* Fe7Sn8 (P2/m): DFT (r2SCAN) ΔHf 0.13 eV atom⁻¹